DFT results

Ba2Pd3 (011) (space group Cmce) was studied in r2SCAN meta-GGA, where its WF equals 2.20 eV. Within harmonic phonons in HSE06 (as a correction to r2SCAN's), MgPtO3 (space group R-3) (element: O) is found to have a lowest HSE06 optical phonon frequency at Γ (negative if imaginary) of 191 1/cm, a highest Γ-point phonon frequency without LO-TO splitting (HSE06) of 701 1/cm, a minimum phonon frequency over cell-doubling q-points from HSE06 (negative values denote imaginary frequencies) of 78 1/cm, a HSE06 most negative phonon frequency (0 if no imaginary modes) of 0 1/cm, an upper limit of the phonon spectrum calculated with HSE06 of 711 1/cm and a ⟨ωph⟩ (HSE06) of 413 1/cm.